Calculated properties

| Crystal | Case | Functional | ⁷⁵As nuclear quadrupole coupling constant [MHz] | Integrated spin magnetization in the atom's Voronoi volume [electrons] |
|---|---|---|---|---|
| gallium arsenide | platinum interstitial defect (Pt_i), charge +1, spin 1/2, about C1 symmetry, nucleus: As with 4 Ga at 2.41 to 2.47 Å, 3.93 Å from the atom with the most spin | PBEsol on HSE06 geometries | 23.7 | 0.028 |